Simulation summary

## ordered Hf0.5Zr0.5S2 [P-3m1], P_{S} (site 3 of 4), 1 in 24
DFT (PBE) results
remark: doubtful
total spin magnetic moment of the cell: 0.114 Bohr magnetons
max. atomic spin moment ms: 0.041 Bohr magnetons

## Ti-Pt-Sn-Pb compound Ti4Pt4Sn3Pb [P-43m]
DFT (PBEsol) results
formation enthalpy: -0.77 eV atom⁻¹

## Sn2CSi [P-4m2], Ga_{Sn}, 1 in 16
DFT-LDA results
density of electronic states g(E) within roughly 0.4 eV on either side of the Fermi level: 0.177 states/eV per atom

## Sr2ZrTiO6 [I4/m]
SevenNet-0 (machine-learned potential) results
mean atomic volume: 13.3 Å³ per atom

## titanium tin sulfide TiSnS4 [P3m1], V_{Ti}^×, 24-atom cell, from the pure elements
MACE-MPA-0+D3(BJ) (machine-learned potential) results
E_f: 7.11 eV

## B2 PdAl [Pm-3m], (110) surface, 10.8 Å film
DFT (PBE) results
calculated VBM–CBM gap: 0.00 eV

## lanthanum boride LaB2 [Fmmm]
DFT (r2SCAN) results
mean atomic volume: 19.4 Å³ per atom

## CoNiAl2 [P21]
DFT (PBE) results
density of electronic states g(E) within roughly 0.2 eV on either side of the Fermi level: 0.800 states/eV per atom

## Ge3C [P2/m], V_{C}^×, 32-atom cell, Ge-rich
DFT (r2SCAN) results
E_f: 0.38 eV

## cobalt indium nitride Co3InN [Pm-3m]
SevenNet-l3i5 (machine-learned potential) results
mean atomic volume: 11.4 Å³ per atom

## B1 cadmium(II) selenide
DFT (PBEsol) results
remark: doubtful
density of electronic states g(E) within roughly 0.4 eV on either side of the Fermi level: 0.158 states/eV per atom

## ordered In0.4Ga0.4Al0.2As [R3m], (11-20) surface, 4.1 Å film
DFT-LDA results
ionization potential: 5.33 eV

## ordered AlP0.8As0.2 [Imm2]
DFT (r2SCAN) results
lattice parameter along the a axis: 3.899 angstrom
b-axis lattice constant: 19.49 angstrom
unit-cell edge length c: 5.509 angstrom
mass per unit volume: 2.647 g/cm3
average nearest-neighbor distance ⟨dNN⟩: 2.377 angstrom
separation of the closest pair of atoms: 2.368 angstrom

## Ca-Pb-Sn compound CaPbSn2 [P2/m], V_{Sn}^× (site 3 of 4), 24-atom cell
DFT (PBEsol) results
density of electronic states g(E) within roughly 0.4 eV on either side of the Fermi level: 0.492 states/eV per atom

## In8Te3Se3S2 [P3m1], Si substituting for In (site 4 of 8), 12.5% Si
PBE+D3(BJ) results
remark: doubtful
total spin magnetic moment of the cell: 0.184 Bohr magnetons
max. atomic spin moment ms: 0.045 Bohr magnetons

## ordered Zr1.5Ti0.5N [Amm2]
DFT (PBE) results
lattice parameter along the a axis: 3.241 angstrom
b-axis lattice constant: 7.678 angstrom
unit-cell edge length c: 7.350 angstrom

## ordered InGa0.5Al0.5O3 [P-6m2], Pb_{In}, 1 in 6
DFT (PBEsol) results
substitution energy: 2.58 eV

## ordered Sn0.25Ge0.25Si0.5O2 [Cmmm], V_{O}^× (next to 1 Ge, 1 Si and 1 Sn), 24-atom cell
DFT (PBEsol) results
average outward displacement of the defect's nearest neighbors: -0.103 angstrom
largest displacement of a host atom: 0.359 angstrom

## FeCoNi2 [Pmmm], (110) surface, 4.0 Å film
DFT-LDA results
remark: doubtful: it includes the strain energy of another functional's geometry
specific surface energy: 2.98 J/m^2

## ordered YScAl0.5Ga0.5N3 [C2]
vdW-DF-C09 results
calculated VBM–CBM gap: 0.70 eV

## ordered AlAs0.75P0.25 [Pm-3m]
DFT (PBEsol) results
compression modulus: 93 GPa

## Li-Mg compound LiMg7 [P-6m2], Ag_{Mg} (site 1 of 4), 1 in 28
LAK results
density of electronic states g(E) within roughly 0.4 eV on either side of the Fermi level: 0.331 states/eV per atom

## nickel monogermanide (NiGe), thin film exposing the (001) face, about 12 Å thick, with Si for the outermost Ge
DFT-LDA results
density of electronic states g(E) within roughly 0.2 eV on either side of the Fermi level: 0.425 states/eV per atom

## Hf-Zr-Au-Ag compound HfZr5Au2Ag [Fmm2], (100) surface, 6.9 Å film
DFT (r2SCAN) results
work function φ: 3.81 eV